Computed values

1. LiClF2 [R-3m]: r²SCAN (remark: doubtful) directionally averaged hole effective mass (harmonic mean) 1.393 m_e
2. Ca1 Mg2 S3 [Immm, orthorhombic]: PBEsol directionally averaged hole effective mass (harmonic mean) 0.532 m_e, G_Hill 46.14 GPa, VRH-averaged elastic modulus E 113.7 GPa, νH 0.232, longitudinal acoustic velocity (polycrystalline average) 7.028 km/s, aggregate shear-wave velocity VS 4.150 km/s